HSE06 (partly with r2SCAN force constants) + T-matrix and Boltzmann transport gives a Fe atom occupying an In lattice site in bixbyite In2O3 (In site symmetry S6, defect charge 0, 5 unpaired e⁻, N_def = 1e20 cm^-3) (remark: the same calculation in r2SCAN missed its lab check; leaves out scattering by the defect's spin or reorientation) a κ_ph at 300 K for a 20 nm phonon-boundary scattering length of 3.71 W m-1 K-1, a κ_ph at 300 K for a 100 nm phonon-boundary scattering length of 6.09 W m-1 K-1 and a κ_ph at 300 K for a 1000 nm phonon-boundary scattering length of 10.1 W m-1 K-1.
r2SCAN+rVV10 predicts that a neutral Y atom on Al's site in bare AlN(11-20) (A_cell = 1.07 nm²) (remark: its k-points omit Γ, so the gap may be too wide) has a highest occupied level of the slab (with Y in the fifth atomic layer, relative to vacuum) of -6.09 eV and a lowest unoccupied level of the slab (with Y in the fifth atomic layer, relative to vacuum) of -2.06 eV.
r2SCAN ΔSCF on r2SCAN+rVV10 geometries gives a C atom (in C9H17N2O3Zr; bonded to H, 2 C and Zr; one of 5 alike) of the adsorbed product of the step O-Zr(C5H5)(NMe2)2* + O3 → O-Zr(C5H5)(NMe2)(NMeCH2-OOOH)* (earlier: ZrCp(NMe2)3 binds at O-H and loses NMe2 as HNMe2) on hydroxylated α-cristobalite SiO2(101) (single silanols, 4.9 OH/nm²) (areal coverage of 0.61 per square nanometer) (remark: not checked against measurements; the product may have lower forms) a core-level C 1s binding-energy shift (relative to C bonded to H, 2 C and Zr in gaseous ZrCp(NMe2)3) of 0.64 eV, an initial-state part of the C 1s shift (relative to C bonded to H, 2 C and Zr in gaseous ZrCp(NMe2)3) of 1.11 eV and a final-state (screening) part of the C 1s shift (relative to C bonded to H, 2 C and Zr in gaseous ZrCp(NMe2)3) of -0.47 eV.
r2SCAN+rVV10 predicts that t-HfO2:Ca (P42/nmc) with 3.12% Ca on the cation sublattice and 1.56% charge-compensating V_O on the O sublattice (0% biaxial strain relative to the polar phase's (001) plane, lowest-energy orientation for this phase, one Hf31CaO63 SQS cell) (remark: not checked against measurements) has a shortest axis of the pseudocubic unit cell of 5.021 Å, an intermediate-length cell edge in the pseudocubic setting of 5.061 Å and a longest pseudocubic lattice constant of 5.235 Å.